Calculated properties

LiCuBrCl in R3m by r²SCAN+D4 => formation energy -1.18 eV per atom